compound; case; functional; remark; result
V_O + NH near the interface of a-SiO₂ on a-InGaZnO₄ (model no. 2); depth in a-InGaZnO₄ = 1.3 Å, relative to interface 2; TASK; "one site in one model; the glass itself may hold the carrier; includes a wider rearrangement of the stack; an unsure charge correction; its depth differs with its charge; the same calculation in HSE06 missed its lab check"; transition level above valence band of amorphous InGaZnO4 (+3/+2) 0.43 eV
interstitial O near the interface of amorphous Al2O3 on amorphous InGaZnO4; 3.9 Å into the amorphous InGaZnO4 from interface 1, bonded to 1 Ga + 2 O at charge +2, bonded to 1 Ga + 2 In at charge -2; TASK; "one site in one model; one charge is only metastable; the glass itself may hold the carrier; its depth differs with its charge; the same calculation in HSE06 missed its lab check"; transition level above valence band of amorphous InGaZnO4 (+2/+1) -0.65 eV